AlGaN2 [Cm, monoclinic], Cm-type order, 44% pairs of dissimilar atoms; PBE+D2 (remark: doubtful: it includes the strain energy of another functional's geometry); energy relative to the Cm ordering with 56% unlike pairs 1.208 meV atom⁻¹
löllingite-type ruthenium diarsenide, +0.75% axial strain in the [010] direction; SevenNet-l3i5 (machine-learned potential); lowest optical-branch frequency at the BZ center (negative for an imaginary mode) 85.18 cm^-1
Sn4PdAu3 [P2/m, monoclinic], +1% axial strain in the [100] direction; PBE; calculated bandgap energy 0.0 eV
ZnNa2Te2 [P21/c, monoclinic]; WC (remark: doubtful: it includes the strain energy of another functional's geometry); ΔHf -0.7 eV/atom